Simulation summary

PET-OMAD-S (machine-learned potential) gives the (0001) surface of TiZn<sub>3</sub> in P6<sub>3</sub>/mmc, No. 194 (10.7 Å thin film) a γ<sub>surf</sub> of 1.6 J/m2.
HISS predicts that the (010) surface of ScHf<sub>2</sub>Zr<sub>3</sub>N<sub>6</sub> in C2/m, No. 12 (4.8 Å thin film) (remark: doubtful: it includes the strain energy of another functional's geometry) has a γ<sub>surf</sub> of 3.4 J/m2.
DFT-PBEsol predicts that the (001) surface of tolovkite (IrSbS) in P2<sub>1</sub>3, No. 198 (15.1 Å thin film) has a γ<sub>surf</sub> of 1.3 J/m2.
DFT-PBEsol predicts that MgTiRhPt in P-42m, No. 111 has a ΔE<sub>f</sub> of -0.8 eV/atom.
DFT-r2SCAN gives Bi-site W (site 2 of 2) in monoclinic barium bismuth oxide in C2/m, No. 12 (1 of 6 replaced) a substitutional energy of -5.6 eV.
DFT-r2SCAN predicts that the (110) surface of Hf2NiAg3 in P4mm (4.8 Å film) (remark: doubtful: a missing or small moment may come from starting with too little spin, or none) has a maximum site-projected spin moment of 0.001 μB.
SevenNet-0 (machine-learned potential) predicts that the (110) surface of LiHTe in Pmc2<sub>1</sub>, No. 26 (3.7 Å thin film) has a γ<sub>surf</sub> of 0.2 J/m2.
DFT-r2SCAN gives Ga<sub>4</sub>N<sub>3</sub>P in R3m, No. 160 a mean atomic volume of 13 Å³ per atom.
DFT-PBEsol predicts that the (11-20) surface of Cr2MoVN4 in P-6m2 (5.5 Å film) has a γ<sub>surf</sub> of 2.7 J/m2.
DFT-HSE06 predicts that a neutral O vacancy (next to 1 Ag, 2 Pt and 1 Sc) in ScAgPtO4 in Imma (28-atom cell, from the pure elements) (remark: doubtful: it includes the strain energy of another functional's geometry) has a defect formation energy of 2.5 eV.
DFT (LDA) gives the (111) surface of antifluorite potassium hexabromoiridate (11.7 Å thin film) a work function of 6.0 eV.
r2SCAN+D3(BJ)-ATM predicts that a neutral O interstitial in YSc2GaN in P4/mmm (30-atom cell) has a DOS within ~0.4 eV of E<sub>F</sub> of 0.404 states/eV per atom.
DFT (LDA) gives the (11-20) surface of UPt in R-3m, No. 166 (7.1 Å thin film) a magnetic moment per atom of 0.7 Bohr magnetons per atom.
PBEsol+DMFT gives LaCrOSe2 in C2/m a largest persistent d-electron local moment in the paramagnet of 3.279 μB and an instantaneous d-shell moment (maximum over sites) of 3.495 μB.
r2SCAN+rVV10 gives In substituting for Ta (site 1 of 2) in 6R-TaS2 in R3m (1 in 8) a lattice parameter a of 3.398 angstrom, a c-axis length of 35.86 angstrom, an average distance from the impurity site to the 6 nearest atoms of 2.552 angstrom and a relative variation of the volume per atom of 2.973 %.
DFT-HSE06 predicts that tristrontium dibismuthide in P-3m1, No. 164 has a calculated largest gap near E<sub>F</sub> of 0.642 eV and a calculated occupied-unoccupied gap of 0.642 eV.